DFT results

* tetragonal La1 O8 V2 Y1 (No. 119): SevenNet-0+D3(BJ) (machine-learned potential) compression modulus 119 GPa